DFT results

According to DFT (r2SCAN), LiBa4AsSe3 in P63/mmc has a density ρ of 4.77 g/cm³, an energy relative to competing phases of 2 meV atom⁻¹ and a cohesive energy of 4.23 eV per atom.